Simulation summary

formula  system  functional  remark  result
an O vacancy near the interface of amorphous SiO2 on amorphous InGaZnO4 (model 2)  2.1 Å into the amorphous InGaZnO4 from interface 2, at a site bonded to 1 Ga + 2 In + 1 Zn  TASK  one site in one model; a metastable level in HSE06; the glass itself may hold the carrier; a charge may be bound only by the small cell; the same calculation in HSE06 missed its lab check  transition level above valence band of amorphous InGaZnO4 (+1/0) 1.66 eV
near-interfacial O_i defect in an a-Al2O3/a-InGaZnO4 stack  3.9 Å into the amorphous InGaZnO4 from interface 1, bonded to 1 Ga + 2 O at charge +2, bonded to 1 Ga + 2 In at charge -2  TASK  one site in one model; the glass itself may hold the carrier; the same calculation in HSE06 missed its lab check  transition level above valence band of amorphous InGaZnO4 (0/-2) 0.60 eV